Simulation summary

- ScAl7N8 [Cm], (021) face, Al4N3-terminated, with N beneath, from the bulk band edges: r²SCAN EA 1.72 eV
- α-Al2O3 [R-3c], complex formed by a Zr-for-Al substitution and a C-for-Al substitution (ZrAl–CAl): r²SCAN (remark: C_Al–Zr_Al(0) has rearranged away from the named sites; C_Al–Zr_Al(-2) has rearranged away from the named sites; the host may rearrange around C_Al–Zr_Al(-2)) (0/-2) transition level above the valence band 4.92 eV
- BaTa2V2O11 [R-3m], missing Ba atom (Va_Ba), in the growth limit that most favours this defect: r2SCAN with HSE06 band edges (remark: By its imaginary polar vibration the perfect crystal would distort at 0 K, and these numbers are for the undistorted form) formation energy at the VBM for charge state +1 2.35 eV, formation energy at the VBM for charge state -2 5.68 eV
- CdSb2 [Pna21], (010) face, Cd-terminated, with Sb and Sb beneath, from the bulk band edges: r2SCAN+rVV10 E_vac − E_VBM 4.40 eV